Computed values

According to HSE06 hybrid DFT, a Cd dopant on a Zn site (site 1 of 5) in Mg3 Se4 Te4 Zn5 (#6) (1 in 10) (remark: doubtful: it includes the strain energy of another functional's geometry) has an energy of substitution of 0.12 eV. According to DFT (PBEsol), La substituting for Sr in Ba2SrCa (P4/mmm) (1 in 8) has an energy of substitution of 0.54 eV.